S segregated to the Σ75 (3 -4 0)/(2 -11 10) asymmetric grain boundary (52.2°) in fcc Cu, lowest-energy structure located, 4.17 solutes per nm² | PBEsol (remark: not checked against measurements; the solute changed the boundary's structure; a lower structure may exist) | mean E_seg per solute from the lowest-energy site in bulk Cu, negative if bound: -0.95 eV